Simulation summary

Q: What does GGA-PBEsol give for the (010) surface of V2TiO5 in Cmcm (9.6 Å film)?
A: The magnetic moment is 0.50 μB/atom.

Q: What does PET-MAD-S 1.6 (machine-learned potential) give for Hf$_{6}$CN$_{5}$ in Cmmm?
A: The formation energy is -1.81 eV/atom.

Task: estimate the HSE result for Ga$_{2}$Al$_{5}$PAs$_{6}$ in Cm.
Answer: calculated widest gap near the Fermi level 2.068 eV and calculated gap between filled and empty levels 2.068 eV

Q: What does HISS give for AgCu in P4/nmm?
A: The density of states within about 0.2 eV of the Fermi level is 0.219 states/eV per atom.

Q: What does GGA-PBEsol give for the (100) surface plane of NaMg$_{2}$AlSe$_{4}$ in I-42m (15.7 Å film)?
A: The ionization potential is 5.80 eV.

Task: estimate the HSE result for the neutral $\mathrm{V_{In}}$ defect (site 3 of 3) in In$_{3}$Al$_{3}$PAs$_{5}$ in P1 (36-atom cell, from the pure elements) (remark: doubtful: it includes the strain energy of another functional's geometry).
Answer: formation energy 4.36 eV

Task: estimate the WC result for the (101) surface plane of CaCu$_{4}$Zn$_{2}$ in I4/mmm (3.9 Å film) (remark: doubtful: the k-mesh, or the interpolation on it, may be too coarse).
Answer: density of states within about 0.2 eV of the Fermi level 0.323 states/eV per atom

Task: estimate the GGA-PBEsol result for BaSrScBiO$_{6}$ in R3.
Answer: density 6.726 g/cm³, mean distance to the nearest neighbour 2.195 Å, lattice constant a 5.873 Å, lattice constant c 14.25 Å, mean distance from Ba to its 12 nearest neighbours 2.940 Å and mean distance from Sr to its 12 nearest neighbours 2.933 Å

Task: estimate the BLYP+D3(BJ) result for the neutral $\mathrm{V_{Se}}$ defect (site 1 of 3) in Ag$_{2}$SnSe$_{3}$ in Fdd2 (24-atom cell).
Answer: calculated widest gap near the Fermi level 0.501 eV and calculated gap between filled and empty levels 0.000 eV
Measurements on undoped Ag2SnSe3 (phase not stated) find a band gap of 0.84 eV (77 K, photoelectric measurements).

Task: estimate the LDA result for the $\mathrm{In_{Ge}}$ defect (site 3 of 10) in Ge$_{10}$Si$_{5}$C in Pm (1 in 20).
Answer: density of states within about 0.4 eV of the Fermi level 0.128 states/eV per atom

Q: What does SevenNet-l3i5 (machine-learned potential) give for LaPdPb in P-62m?
A: The volume is 25.4 Å³/atom.

Q: What does HSE give for the (100) surface of Tl2ZnF4 in I4/mmm (6.2 Å film)?
A: The surface energy is 0.30 J/m2.

Q: What does HSE give for the neutral $\mathrm{V_{Si}}$ defect (site 1 of 2) in SnSi$_{2}$Ge$_{3}$ in P-4m2 (24-atom cell)?
A: The calculated gap between filled and empty levels is 0.000 eV.

Task: estimate the HSE result for the (100) surface of MnFe7 in I4/mmm (7.9 Å film) (remark: doubtful).
Answer: work function 4.88 eV

Task: estimate the HISS result for the (100) surface plane of La$_{4}$SnSe$_{3}$ in I4/mmm (15.4 Å film).
Answer: work function 2.72 eV

Task: estimate the rVV10 result for a sheet of Ta2AgF12 in P-1 (1 layer).
Answer: cleavage energy 0.25 J/m2

Q: What does LDA give for a two-dimensional structure of WSSe in Pnma (3 layers)?
A: The ionization potential is 5.24 eV.

Q: What does HSE give for the (100) surface plane of K$_{3}$NiO$_{2}$ in P4$_{2}$/mnm (6.0 Å film)?
A: The calculated band gap is 1.23 eV.

Q: What does MGGAC give for the (110) surface of Ra2LuMoO6 in Fm-3m (11.8 Å film)?
A: The work function is 2.75 eV.

Q: What does r2SCAN+SOC give for the $\mathrm{Sn_{Ge}}$ defect in Ca$_{3}$PdGa$_{3}$Ge$_{2}$ in P31m (1 in 6)?
A: The density of states within about 0.4 eV of the Fermi level is 0.328 states/eV per atom.

Task: estimate the rMS-RPBEl result for the (010) surface of HfIn2 in Cmmm (13.5 Å film).
Answer: density of states within about 0.2 eV of the Fermi level 0.407 states/eV per atom

Q: What does MACE-MPA-0 (machine-learned potential) give for LaAlO in P4/nmm?
A: The volume is 22.2 Å³/atom.

Q: What does EAM (force field) give for MgPt$_{5}$Ag$_{2}$ in I4/mmm (remark: without LO-TO splitting)?
A: The highest zone-center phonon is 391 cm-1.

Task: estimate the HSE result for the (11-20) surface of K5LiSb2 in R-3m (11.9 Å film).
Answer: ionization potential 3.00 eV